Calculations on CuAu-ordered AlGaAs2 (under biaxial strain of -1.5% in the (110) plane) with hybrid DFT (HSE06) yield a computed band gap E_g of 1.72 eV. With rev-vdW-DF2, we obtain for NiBrI (R3m) (+4.5% biaxial strain in the (0001) plane) an a of 3.968 Å, a lattice constant c of 17.82 Å, a mass per unit volume of 5.444 g/cm³, an avg. NN distance r_NN of 2.673 Å, a shortest bond length from Ni to its first coordination sphere of 2.653 Å and a maximum distance from Ni to its first-shell neighbors of 2.715 Å. With DFT-PBE, we obtain for ZrNbO4 (No. 123) (remark: doubtful: it includes the strain energy of another functional's geometry) a ΔE_f of -2.76 eV atom⁻¹. With DFT-PBE, we obtain for RbLiTa2O6 (No. 155) (remark: doubtful: it includes the strain energy of another functional's geometry) a ΔE_f of -2.63 eV atom⁻¹. With DFT (r2SCAN), we obtain for Ru2PtNi (No. 156) a N(E) within ~0.2 eV of E_F of 1.244 states/eV per atom. With DFT-PBEsol, we obtain for CsNa3S2 (No. 12) (in the unit cell of CsAg3S2) an avg. NN distance r_NN of 2.691 Å and a mean first-shell distance at the Na site of 2.864 Å. With MEAM (force field), we obtain for Mn3Fe8Co (R32) (-1.5% uniaxial strain along [1-100]) a cell volume per atom of 11.8 Å³/atom. Calculations on TaW2Mo2 (No. 8) with EAM (force field) yield a cell volume per atom of 16.2 Å³/atom.